{"formula": "wurtzite GaN", "sg": "P6_3mc", "case": "Mn_Ga–Cd_Ga complex, charge -1, spin 2, about Cs symmetry, nucleus: Ga with 4 N at 1.94 to 1.95 Å, 3.2 Å from the atom with the most spin, mean of 2 alike", "xc": "HSE06", "remark": "the isotropic part lacks core polarization", "isotropic hf interaction constant a of ⁶⁹Ga [MHz]": 13.1, "⁶⁹Ga anisotropic hyperfine parameter b (A∥ = a + 2b) [MHz]": 0.81}